Simulation summary

- Y$_4$GeS$_3$ in I4/mmm, (001) face: r2SCAN+rVV10 E$_{surf}$ 0.93 J/m²
- Bi$_2$Pb$_2$Se$_5$ in P$\bar{3}$m1, (0001) face: r2SCAN+rVV10 E$_{surf}$ 0.15 J/m²
- YRuIn5 in P4/mmm, (112) surface: DFT-r2SCAN E$_{surf}$ 0.99 J/m²
- InAlN2 in Pna21, (320) surface: DFT-r2SCAN E$_{surf}$ 1.93 J/m²
- Pd$_2$Zr in I4/mmm, (110) face: DFT-r2SCAN E$_{surf}$ 1.51 J/m²
- PtBiSb in P213, (100) surface: RPBE E$_{surf}$ 0.43 J/m²
- Ga$_{15}$PtGe$_4$Sb$_8$Te$_4$ in Cm, (10$\bar{1}$) face: r2SCAN+rVV10 E$_{surf}$ 0.69 J/m²
- Ti$_5$N$_2$ in C2/c, (11$\bar{1}$) face: DFT-r2SCAN E$_{surf}$ 2.40 J/m²
- CdCu$_6$O$_8$ in Fm$\bar{3}$m, (331) face: DFT-r2SCAN E$_{surf}$ 0.82 J/m²
- Ta$_3$Ge$_2$ in P4/mbm, (211) face: DFT-r2SCAN E$_{surf}$ 1.65 J/m²
- PtBiSe in P2$_1$3, (210) face: RPBE E$_{surf}$ 0.33 J/m²
- BaO<sub>9</sub>Si<sub>3</sub>Sn(10-10) slab in P-6c2: DFT-r2SCAN (remark: may be polar) E$_{surf}$ 1.52 J/m²
- AlSc$_3$O$_6$ in R$\bar{3}$, (11$\bar{2}$0) face: DFT-r2SCAN E$_{surf}$ 1.65 J/m²
- PbZn$_{15}$Ge$_{16}$As$_8$P$_{24}$ in P1, (11$\bar{2}$) face: DFT-r2SCAN (remark: may be polar) E$_{surf}$ 0.79 J/m²
- Ag2ZnSiS4 in I-4, (211) surface: DFT-r2SCAN E$_{surf}$ 0.51 J/m²
- ReNbSi in P$\bar{6}$2m, (10$\bar{1}$0) face: DFT-r2SCAN E$_{surf}$ 2.72 J/m²
- SeF6 in R-3, (2-1-16) surface: r2SCAN+rVV10 E$_{surf}$ 0.12 J/m²
- BiLaSrBaO$_6$ in P$\bar{1}$, (1$\bar{1}$0) face: r2SCAN+rVV10 E$_{surf}$ 1.09 J/m²
- Nd$_3$Te$_2$ in Pnma, (101) face: DFT-r2SCAN E$_{surf}$ 0.76 J/m²
- Cu$_8$Ba$_8$O$_{19}$ in P1, (011) face: DFT-r2SCAN E$_{surf}$ 0.82 J/m²
- AuSrBaGe$_3$ in Fmmm, (110) face: DFT-r2SCAN E$_{surf}$ 0.67 J/m²
- Ta2MoIr in Fm-3m, (211) surface: DFT-r2SCAN E$_{surf}$ 2.90 J/m²
- Cu$_2$AgGeTe$_4$ in I$\bar{4}$2m, (100) face: r2SCAN+rVV10 E$_{surf}$ 0.58 J/m²
- Sc5Sb4Se in I4/m, (001) surface: r2SCAN+rVV10 E$_{surf}$ 0.69 J/m²
- Ga$_7$Mg$_{16}$Ag$_8$LuTe$_{32}$ in I$\bar{4}$2m, (100) face: DFT-r2SCAN E$_{surf}$ 0.87 J/m²
- Mo$_{17}$CuN$_{36}$ in R3m, (01$\bar{1}$5) face: DFT-r2SCAN E$_{surf}$ 2.26 J/m²
- Ti$_3$PbO$_7$ in P2$_1$/m, (010) face: DFT-r2SCAN E$_{surf}$ 0.77 J/m²
- Ni$_3$Fe$_2$(SeO$_3$)$_6$·2H$_2$O in P$\bar{1}$, (001) face: r2SCAN+U+rVV10 E$_{surf}$ 0.32 J/m²
- Mn$_2$La$_3$Sb$_3$O$_{14}$ in R$\bar{3}$m, (21$\bar{3}$1) face: DFT-r2SCAN (remark: may be polar) E$_{surf}$ 1.03 J/m²
- GaRhLi$_2$ in F$\bar{4}$3m, (111) face: DFT-r2SCAN E$_{surf}$ 0.88 J/m²
- Zr$_3$Hf$_4$N$_8$ in C2/m, (001) face: DFT-r2SCAN E$_{surf}$ 1.56 J/m²
- Ga$_5$FeSc in P4/mmm, (001) face: DFT-r2SCAN E$_{surf}$ 1.23 J/m²